Compound	System	Method	q_IAO(Ni) [e]	Mean intrinsic atomic orbital charge per imidazole ligand [e]	Mean q_IAO per H₂O ligand [e]	max q_IAO(H) [e]	Spin population on Ni
[Ni(C3H4N2)3(H2O)3]²⁺ in aqueous solution	octahedral, triplet, ligand bound by 3 ring N, protonated at ring N ×3; ligand, in any protonation state: imidazole	ωB97M-V/SMD//B3LYP-D4 with no outer waters	1.35	0.13	0.08	0.427	1.74